Calculated properties

MACE-MPA-0 (machine-learned potential) run on TiZn₂GeO₆ (R3) finished: G_H = 82.83 GPa, isotropic Young's modulus in the Voigt–Reuss–Hill (VRH) scheme = 215.3 GPa, C11 = 330.4 GPa, C12 = 148.1 GPa, C13 = 104.8 GPa, C33 = 260.7 GPa
HSE06 run on Ge₂STe (Cm), +1.2% [100] uniaxial strain finished: calculated E_gap = 0.82 eV
r2SCAN run on In₃Y₂BN₆ (Cm) finished: effective mass of electrons = 0.24 m₀
PBE run on HfNb3C4 (P-43m) finished: formation energy per atom = -0.14 eV per atom